Computed values

compound, space group, functional, net spin moment [μB/atom]
cubic PbVO3, Pm-3m, r2SCAN, 0.20
platinum tungsten selenide (PtWSe4), P3m1, r2SCAN+rVV10, 0.00
Fe2 Ge1 N4 Zn1, R-3m, r2SCAN, 0.00
MoNiIrSi2, I4/mmm, r2SCAN, 0.00